La2Te2S (No. 62); r2SCAN+rVV10; formation enthalpy: -2.01 eV per atom
Ru2VIn (Fm-3m); DFT-r2SCAN; formation enthalpy: -0.23 eV per atom